{"compound": "La3P2S", "space_group": "P-3m1, trigonal", "method": "GGA-PBEsol", "remark": "without LO-TO splitting", "highest zone-center phonon frequency [cm-1]": 268}
{"compound": "Mo2Ti", "space_group": "I4/mmm, tetragonal", "method": "GGA-PBEsol", "remark": "without LO-TO splitting", "highest zone-center phonon frequency [cm-1]": 264}